Calculated properties

| Compound | Symmetry | Case | Theory | Remark | Result |
|---|---|---|---|---|---|
| CH3 adsorbed on the hydroxylated α-Al2O3 (0001) surface (15.3 bridging OH nm⁻²) | - | coverage 0.73 per nm², intact | r2SCAN+rVV10 | - | closest nonbonded contact between adsorbate C and surface H 2.44 Å; largest change in C-H bond length on adsorption 0.004 Å |
| H-passivated Si0.5Ge0.5(100)-2×1 surface with one H atom per dimer atom | - | band of the rock of CH3 bonded to N (mixed with the antisymmetric deformation of CH3 bonded to N; the highest in wavenumber of 3 such; 3 modes per cell) at the reacting site after the step Si-H* + Hf(NMe2)4 → Si-Hf(NMe2)3* + HNMe2, 1.2 nm² cell | r2SCAN+rVV10 | not checked against measurements; this method's intensities are noisy on Si and Ge, and weak ones by twofold or more; one random arrangement of the alloy; the product may have lower forms | IR intensity per cell with the field normal to the surface 11 km/mol |
| amorphous Si2N2O slab bearing 1.7 NH2, 3.4 OH and 3.4 NH per square nanometer of surface | - | band of the N-H stretch of hydrogen-bonded NH bonded to two Si (mixed with the O-H stretch of hydrogen-bonded OH bonded to Si; the higher in wavenumber of 2 such; one mode per cell), 1.2 nm² cell | rev-vdW-DF2 | such values missed their lab check in r2SCAN+rVV10; one small patch, and a learned potential made the glass | ω_harm 3475 cm-1 |
| CdTe | F-43m | coherent twin boundary on (111), a rotation twin, with 10×10²⁰ free electrons per cm³ | r²SCAN | not checked against measurements | planar fault energy 10.9 mJ/m² |
| gas-phase dissociative ionization e⁻ + HfH(iPr)3 → Hf(iPr)3 + H⁺ + 2 e⁻ | - | - | ωB97M-V//ωB97X-D3(BJ) | not checked against measurements | thermodynamic threshold energy at 0 K 17.12 eV |
| S in place of one Ir atom 0.6 Å below the Si-terminated IrSi(011) surface | - | axes b < a < c, S relaxes off the site | RPBE on rescaled rev-vdW-DF2 geometries | the same calculation in rev-vdW-DF2 missed its lab check on pure metals | ΔE for host + H2S(g) → host with S replacing one Ir + H2(g) + Ir(s) 0.72 eV |
| amorphous InGaZnO4 | - | O atom (bonded to 2 In and 2 Ga; 3.97 Å from the defect) at an O vacancy (charge +2; the missing O was bonded to 2 In and 1 Zn; nearest metals Zn at 2.1 Å, In at 2.2 Å, In at 2.4 Å, Ga at 3.1 Å and Ga at 3.4 Å) | HSE06 on r2SCAN geometries | such values missed their lab check; a learned potential made the glass | ¹⁷O quadrupolar coupling constant C_Q -3.48 MHz |
| the second transition state in the aqueous cleavage of the Si-Si bond of Si(OH)3-SiH3 (a cluster model of silicon) by HF2⁻ | - | 3 further explicit waters, etchant at 1 mol/L, associative path; at this point: Si-Si breaks and H transfer | B3LYP-D4/C-PCM | - | Si–Si_LG distance (LG: leaving group) 3.398 Å; magnitude of the imaginary wavenumber 74 cm-1 |
| gas-phase dissociative electron attachment e⁻ + Si(OtBu) → Si⁻ + OtBu | - | - | PBE0-D3(BJ)//ωB97X-D3(BJ) | not checked against measurements | thermodynamic threshold energy at 0 K 3.03 eV |
| solid Hf(C8H14NO2)2(OtBu)2 (C8H14NO2 has SMILES CC1(C)COC(C(C)(C)[O-])=N1) | - | molecular crystal, space group P21/c, 4 formula units per primitive cell | rev-vdW-DF2 | - | mass density 1.462 g/cm³; unique-axis cell parameter 18.733 Å |
| NH2/NH-terminated amorphous Si3N4 (4.3 NH2/nm², 4.3 NH/nm²) | - | reaction N-H* + HfCp2Me2 → N-Hf(C5H5)2Me* + CH4 (HfCp2Me2 = bis(cyclopentadienyl)dimethylhafnium), 1.16 nm² cell, gas at 10 Pa | transition-state theory on r2SCAN+rVV10 | this method missed its lab check on sticking probabilities; its edge-sharing tetrahedra may be unusually reactive; one patch of a glass that a learned potential made; the slab has a lower form | Arrhenius activation energy of the reaction from the adsorbed state at 250 °C 0.86 eV; log10 A (s⁻¹), reaction from the adsorbed state, 250 °C 10.8; log10 of the rate constant from the adsorbed state in s⁻¹ at 250 °C 2.5; log10(k_−1/s⁻¹) for the reverse step at 250 °C -8.9; log10 of the fraction of impinging molecules that react at 250 °C -7.9 |
| step Si3H8* + Cl* → SiH3SiH2SiH2* + HCl* on NbSi2(10-12) with Si termination | - | - | r2SCAN+rVV10//rev-vdW-DF2 | the same calculation in rev-vdW-DF2 missed its lab check; a lower path, on which other bonds change too, may exist | activation energy relative to the separately adsorbed reactants 2.16 eV |
| SiH3N(CH3)2 adsorbed on the Si-terminated Mo3Si(110) surface | - | - | rev-vdW-DF2 | - | zero-point energy change on adsorption (ΔZPE) 0.04 eV; total net Bader charge summed over the adsorbate atoms -0.57 e; adsorption-induced work function change at a coverage of one adsorbate per 1.35 nm² -0.69 eV; maximum harmonic vibrational wavenumber of the adsorbate 3030 cm-1 |
| Co adatom on Co(0001) | - | - | RPBE | the same calculation in r2SCAN+rVV10 missed its lab check on barriers | adatom migration barrier for hopping in the most favorable direction 0.129 eV |
| GeH4 adsorbed on Ir(111), with a quarter layer of O in fcc hollows (2×2) | - | coverage 0.98 per nm², reacted: split into GeH2 (on Ir) and 2 × H (on Ir), 2 Ge-H bonds opened | rev-vdW-DF2 | not checked against measurements; other products may be lower | reactive adsorption energy from the gas (negative if exothermic) -2.24 eV |
| clean InP(110) | - | F atom (bonded to In of the surface) of reacted F2 (split into F (on P) and F (on In)), coverage 0.68 per nm² | r2SCAN+rVV10 | other products may be lower | d(F–In_surf) 1.98 Å; vertical offset Δz from the highest non-H atom of the pre-adsorption surface 1.2 Å |